Compound	Space group	System	Method	Remark	Result
zinc-blende GaP	F-43m	substitutional tungsten on the gallium site	DD-RSH-CAM	-	distance from the W atom to its nearest neighbour, P (charge +1) 2.36 Å; displacement of the W atom from the lattice site (charge +1) 0.07 Å; distance from the W atom to its nearest neighbour, P (charge 0) 2.33 Å; displacement of the W atom from the lattice site (charge 0) 0.03 Å; distance from the W atom to its nearest neighbour, P (charge -1) 2.30 Å; displacement of the W atom from the lattice site (charge -1) 0.02 Å
clean NiAl(110)	-	Ga atom (bonded to 3 Cl, and to Ni of the surface) of intact adsorbed GaCl3, surface coverage 1.08 nm⁻²	r²SCAN on r²SCAN+rVV10 geometries	at best metastable, as a reacted form is lower	Bader charge of Ga (ground state) 1.11 e; Bader charge of Ga (with the core hole, counting its charge) 1.15 e; adsorbate's gain of Bader electrons with the core hole (which overstates the charge transfer) 0.86
oxidative addition Ir(CH2CHCH2)(CO)3(g) + H2O(g) → IrH(CH2CHCH2)(OH)(CO)3(g)	-	-	r²SCAN-D4//ωB97X-D3(BJ)	the same calculation in ωB97M-V missed its lab check on activation energies	activation enthalpy at 298 K (from separated reactants, singlet path) 169.9 kJ/mol
aqueous-phase conversion of [In(H2O)6]³⁺ to [In(C6H12NO4)(H2O)3]²⁺ by uptake of C6H12NO4⁻ and loss of 3 H2O	-	ligand, in any protonation state: bicinate	r²SCAN-D4/SMD//B3LYP-D4 with 12 explicit outer waters	the same calculation in ωB97M-V/SMD missed its lab check; the method's mean absolute error on like measurements is 1.9 log units	log10 of the binding constant at 25 °C 11.1
clean TiN(100)	-	benzotriazole adsorbed, 1.16 nm² periodic slab, gas held at 10 Pa	transition-state theory on r²SCAN+rVV10	not checked against measurements	log10 of the equilibrium fractional coverage by the intact molecule, ignoring reactions (250 °C) 0.0
a-InGaZnO4 (cooling rate 270 K/ps)	-	O atom (bonded to 2 In, 1 Ga and 1 Zn; 3.39 Å from the defect) at an O vacancy holding one H (charge -1; as H on metal; the missing O was bonded to 2 In and 2 Zn; nearest metals Zn at 1.7 Å, Zn at 1.9 Å, In at 2.7 Å, In at 2.7 Å and Ga at 3.2 Å)	HSE06 on r²SCAN geometries	such values missed their lab check; a learned potential made the glass; metals trap two of the electrons, and in HSE06 such forms are almost never as stable as charge +1; includes a lasting rearrangement of the glass	quadrupole coupling C_Q of ¹⁷O -2.20 MHz
N(Si)2 dangling-bond defect near the Si(001)/Si3N4 interface	-	3.3 Å into the amorphous Si3N4 from interface 1, total charge 0, reaction: N• + H2 → N-H + H	HSE06 hybrid DFT	one path at one site in one model; the bonds that change differ from those named; an end point may not be fully relaxed; the path dips below its end; not checked against measurements	energy of the final state relative to the neutral dangling bond alone and H2 in the gas 0.11 eV
chlorine substituting for sulfur in a free-standing 2H Janus MoSSe single layer	-	-	HSE06 hybrid DFT	such sites, shapes and spins missed their lab check	net spin moment (charge +1) 0.0 μB; distance from the Cl atom to its nearest neighbour, Mo (charge +1) 2.47 Å; Bader charge of the Cl atom (charge +1) -0.52 e; net spin moment (charge 0) 1 μB; distance from the Cl atom to its nearest neighbour, Mo (charge 0) 2.47 Å; Bader charge of the Cl atom (charge 0) -0.54 e
an isolated pair of neutral Sc and Rb atoms	-	lowest electronic state found, classical scattering by the repulsive part of the potential, Sc striking Rb at rest, by laboratory energy	scalar-relativistic r²SCAN	not checked against measurements	nuclear stopping cross section (at 153 eV) 300 eV Å²; nuclear stopping cross section (at 458 eV) 526 eV Å²; nuclear stopping cross section (at 1526 eV) 866 eV Å²; nuclear stopping cross section (at 4578 eV) 1250 eV Å²
amorphous GaZnO_x (Ga/Zn = 1/1)	-	O atom (bonded to 2 Ga and 1 Zn; 2.89 Å from the defect) at interstitial H (charge -1; as a hydroxyl; nearest metals Ga at 2.2 Å, Ga at 2.4 Å, Zn at 2.4 Å, Zn at 2.6 Å and Zn at 2.7 Å)	r2SCAN meta-GGA	such values missed their lab check; a learned potential made the glass; metals trap two of the electrons, and in HSE06 such forms are almost never as stable as charge +1; includes a lasting rearrangement of the glass	quadrupole coupling C_Q of ¹⁷O 6.32 MHz; field-gradient asymmetry η 0.34
Sb on In's site beside a vacancy of Se in free-standing monolayer InSe	-	-	HSE06 hybrid DFT	such sites, shapes and spins missed their lab check	net spin moment (charge -2) 0.0 μB; distance from the Sb atom to its nearest neighbour, In (charge -2) 2.84 Å; Bader charge of the Sb atom (charge -2) -0.17 e
conversion of adsorbed Ir(CO)3 and adsorbed AlH3Cl into adsorbed IrH(CO)3 and adsorbed AlH2Cl on Al/Ir-terminated IrAl(110)	-	-	rev-vdW-DF2	-	Al-H distance in the transition state (breaking bond) 1.77 Å; Ir-H distance in the transition state (forming bond) 2.06 Å; magnitude of the transition state's imaginary frequency (rigid slab) 275 cm-1; net Bader charge on the adsorbate in the transition state -0.34 e; zero-point correction to the forward barrier -0.05 eV
tausonite (SrTiO3)	-	substitutional silicon on the strontium site	DD-RSH-CAM	the perfect host is probably unstable at 0 K; a further charge may be stable	highest stable charge 2 e; lowest stable charge 0.00 e
gaseous Mo(NtBu)(NH2)2⁻	-	doublet, anion of: diamido(tert-butylimido)molybdenum	ωB97X-D3(BJ)	-	Hirshfeld charge on the Mo atom 0.22 e; Hirshfeld charge on the tert-butylimido ligand -0.53 e; Hirshfeld charge on each amido ligand -0.35 e; Hirshfeld spin population on the Mo atom 0.97; Hirshfeld spin population on the tert-butylimido ligand -0.05; Hirshfeld spin population on each amido ligand 0.04
clean Mo(110) surface	-	reaction SiH3(NiPr2) → SiH2(NiPr2)* + H* (SiH3(NiPr2) = (diisopropylamino)silane) at a full inhibitor layer of butanethiol (bound by BuSH → C4H9S* + ½ H2; 5.9 per nm²), less one molecule per cell,, slab cell with a surface area of 1.54 nm²	rev-vdW-DF2//r²SCAN+rVV10	not checked against measurements; the top may be a constrained point on the way into the layer	transition-state energy (relative to the separated reactants) 0.93 eV
CH2N(a) → HCN(a) + H(a) on the Ru(0001) facet	-	-	r²SCAN+rVV10//rev-vdW-DF2	not checked against measurements	reaction energy (each species adsorbed separately) 0.05 eV
(116)[1-10] symmetric tilt boundary of C11b-MoSi2	-	-	RPBE	not checked against measurements	grain boundary energy 1.083 J/m²
reaction of NH2OH with Si(OH)(OSiH3)3 in water to give Si(OH)(ONH2)(OSiH3)2 and SiH3(OH)	-	un-ionized molecules at 1 M in pure water, without explicit solvation	r²SCAN-D4/SMD//B3LYP-D4	checked against only a few measurements	Gibbs energy of reaction at 25 °C 15.3 kJ/mol
a free-standing (111) film of 3 cation layers cut from polar orthorhombic (Pca21) HfO2	-	polar axis c, with 4 × (O replaced by 2 F) on each face per 45 Å² cell, faces named by its polarization as cut	HSE06 on r²SCAN+rVV10 geometries	not checked against measurements; the film left that phase as it relaxed, and what it became depends on the search	excess energy per surface area (mean of both faces, relative to the crystal and free HF and H2O at 0 K) -0.934 J/m²; energy relative to the bulk monoclinic (P21/c) phase and free HF and H2O at 0 K -364.1 meV per cation; energy change from the bare film (per O replaced by 2 F, taking up HF and giving off H2O, negative if favorable) -1.555 eV; vacuum level at the polarization's positive face minus that at its negative face 0.46 eV
β-phase Si3N4(0001) with surface group densities of 6.0 nm⁻² (NH2) and 6.0 nm⁻² (NH)	-	reaction N-H* + Hf(NEt2)4 → N-Hf(NEt2)3* + HNEt2 (first ligand exchange), lateral cell area of 1.50 nm²	rev-vdW-DF2//r²SCAN+rVV10	not checked against measurements	adsorption energy before reaction (negative if bound) -0.80 eV; reaction energy (from the separated reactants to the separated products) -0.39 eV; reaction energy (from the separated reactants to the separated products, at the best site found) -0.45 eV; reaction energy (from the separated reactants to the adsorbed products, before desorption) 0.27 eV
aqueous cleavage of the Si-O bond of Si(CH3)2(CH2OC(O)(C(CH3)(=CH2)))-OCH2CH3 by acid hydrolysis with H3O⁺	-	associative pathway, 3 additional explicit waters, etchant concentration 1 mol/L	LC-ωPBE-D3(BJ)/SMD//B3LYP-D4	this method missed its lab check	Gibbs energy of the reactant complex relative to the separated reactants (25 °C) 19.9 kJ/mol; Gibbs energy of the first transition state relative to the separated reactants (Si-O forms and H transfer, 25 °C) 69.2 kJ/mol; Gibbs energy of the intermediate relative to the separated reactants (adduct, 25 °C) 56.6 kJ/mol; Gibbs energy of the second transition state relative to the separated reactants (Si-O breaks and H transfer, 25 °C) 69.2 kJ/mol; Gibbs energy of the product complex relative to the separated reactants (25 °C) 18.2 kJ/mol
F on O's site in amorphous In-Ga-Zn oxide (In:Ga:Zn = 10:1:1)	-	Fermi level at the conduction band minimum, against ½F2 and ½O2	r2SCAN meta-GGA	a learned potential made the glass; not checked against measurements; the sites that gave a value needn't be typical; some sites trap no further electrons; some of its traps are shallow in r2SCAN, and may ionise in a larger cell	standard deviation over sites of the formation energy (charge -1) 0.95 eV
amorphous InZnO_x (In/Zn = 1/2)	-	O atom (bonded to 1 In and 3 Zn; 3.93 Å from the defect) at an O vacancy (charge +2; the missing O was bonded to 3 In and 2 Zn; nearest metals Zn at 2.2 Å, In at 2.4 Å, In at 2.4 Å, Zn at 2.4 Å and In at 2.6 Å)	HSE06 on r²SCAN geometries	such values missed their lab check; a learned potential made the glass	quadrupole coupling C_Q of ¹⁷O 2.26 MHz
interstitial H in amorphous In-Ga-Sn oxide (In:Ga:Sn = 4:1:1)	-	155-atom sample no. 1	r²SCAN + transition-state theory	a learned potential made the glass; the activation energy is too high, to judge by measurements	log10 of the defect's diffusivity in cm²/s (charge +1, at 100 °C) -19.9; log10 of the defect's diffusivity in cm²/s (charge +1, at 200 °C) -16.2; log10 of the defect's diffusivity in cm²/s (charge +1, at 300 °C) -13.8; log10 of the defect's diffusivity in cm²/s (charge +1, at 400 °C) -12.1
Cu2Al3	P-3m1	vacant copper site	r²SCAN + dilute-defect thermodynamics with r²SCAN vibrations	this method missed its lab check on diffusion in compounds	log10 of the equilibrium concentration per lattice site at 400 °C (stoichiometric crystal) -2.2; log10 of the equilibrium concentration per lattice site at 400 °C (0.2 at.% excess Al) -2.1; log10 of the equilibrium concentration per lattice site at 400 °C (0.2 at.% excess Cu) -2.3
electron-induced dipolar dissociation of gaseous C2H5F into H⁻ and CH3CHF⁺	-	parent molecule: fluoroethane	ωB97M-V//ωB97X-D3(BJ)	not checked against measurements	thermochemical threshold energy at 0 K 11.18 eV
In-Ga-Zn oxide (amorphous, 1:3:2 metal atomic ratio)	-	random O atom, free of defects	r²SCAN with half a core hole	such values missed their lab check; a learned potential made the glass	onset of the O K-edge absorption (where the cross-section reaches 0.25 Mb, with 1 eV broadening, calibrated to ZnO's measured peak, mean over 32 sites) 532.36 eV; onset of the O K-edge absorption (where the cross-section reaches 0.25 Mb, with 1 eV broadening, calibrated to ZnO's measured peak, lowest of 32 sites) 531.18 eV; onset of the O K-edge absorption (where the cross-section reaches 0.25 Mb, with 1 eV broadening, calibrated to ZnO's measured peak, highest of 32 sites) 533.35 eV; scatter (1σ) of the onset of the O K-edge absorption (over 32 sites) 0.59 eV; onset of the O K-edge absorption (where the cross-section reaches 0.25 Mb, with 1 eV broadening, calibrated to ZnO's measured peak, mean over the 8 sites where it's bonded to 2 Ga and 1 Zn) 532.71 eV; onset of the O K-edge absorption (where the cross-section reaches 0.25 Mb, with 1 eV broadening, calibrated to ZnO's measured peak, mean over the 6 sites where it's bonded to 3 Ga) 533.03 eV
CH2C* + O* -> CHC* + OH* on Pt (111)	-	-	harmonic transition-state theory on rev-vdW-DF2	this method missed its lab check on barriers	log10 of the forward rate constant in s⁻¹ (200 °C, per site at unit coverages) -0.9; log10 of the forward rate constant in s⁻¹ (300 °C, per site at unit coverages) 1.6; log10 of the forward rate constant in s⁻¹ (400 °C, per site at unit coverages) 3.3; log10 of the backward rate constant in s⁻¹ (300 °C, per site at unit coverages) 8.4
H adatom on Ir(211) already carrying 3.7 N atoms/nm²	-	lateral cell area: 1.09 nm²	r²SCAN+rVV10//rev-vdW-DF2	the same calculation in rev-vdW-DF2 missed its lab check on clean surfaces	formation energy (against H2(g)) -0.56 eV; change in adsorption energy from the clean surface (positive if weaker) 0.35 eV
the aqueous conversion of [Ca(C6H4O2)(H2O)6] (capped octahedral, singlet, ligand bound by 1 phenolic O) to [Ca(C6H4O2)(H2O)5] (capped trigonal prismatic, singlet, ligand bound by 2 phenolic O)	-	balanced by liquid water; ligand, in any protonation state: catecholate	PBE0-D3(BJ)/SMD//B3LYP-D4 with no outer waters	not checked against measurements	standard Gibbs energy change at 25 °C 6.5 kJ/mol
diamond cubic Si	Fd-3m	Zn on Si's site next to interstitial Fe, charge 0, spin 2, about Cs symmetry, nucleus: Fe with 1 Zn at 2.41 Å and 9 Si at 2.48 to 2.91 Å, part of the defect and with the most spin	HSE06 hybrid DFT	transition-metal guests' couplings missed their lab check; the orbital term is left out, and may be large	isotropic ⁵⁷Fe hyperfine coupling a -11.8 MHz; axial ⁵⁷Fe hyperfine coupling b (A∥ = a + 2b) -3.04 MHz
WSi2	I4/mmm	Au migration by the interstitial mechanism	RPBE on r²SCAN geometries	not checked against measurements	migration barrier (within the (001) plane) 1.47 eV; upper bound on the migration barrier (in all three dimensions) 3.37 eV